Computed values

When RuF2Br2 (Cmmm) is calculated with MS-PBEl (remark: not the ground state; doubtful: it includes the strain energy of another functional's geometry), the E_f is -0.92 eV per atom.

We ran r2SCAN+D3(BJ) on C8H26Al2N4 (P-1) (remark: doubtful: the cell isn't fully relaxed) and found that its effective mass of electrons is 1.12 m_e.

We ran DFT (r2SCAN) on KLi2InF6 (R-3) and found that its calculated density is 3.153 g/cm^3, its ⟨dNN⟩ is 2.043 Å, its lattice parameter a is 5.287 Å, its unit-cell edge length c is 18.39 Å and its average nearest-neighbor distance at the 6-coordinate K site is 2.648 Å.

When Pb7S5Se2 (R-3m) (external pressure of 4 GPa) is calculated with DFT (r2SCAN), the volumetric change is -6.057 %.

When Xe (Fm-3m) is calculated with GLLB-SC (remark: doubtful: the result may owe much to the strain of another method's geometry), the hole effective mass mh* harmonically averaged over directions is 2.232 m_e.

When In2Ga3AlAs6 (P1) (C2 order with 43% unlike pairs) is calculated with hybrid DFT (HSE06) (remark: doubtful: it includes the strain energy of another functional's geometry), the energy relative to the ordered C222 structure is -0.947 meV per atom.

When WCo6Al5 (Cmmm) (in the ferromagnetic phase) is calculated with DFT (PBEsol), the cell volume per atom is 11.7 A^3/atom.

When Bi3AlO (Pm-3m) is calculated with MACE-MPA-0 (machine-learned potential) (remark: without LO-TO splitting), the highest Γ-point phonon frequency is 147 1/cm.